DFT results

r2SCAN meta-GGA gives tetragonal Ca2Ir4Ge3Sb [P-4m2] a bulk modulus B of 143 GPa.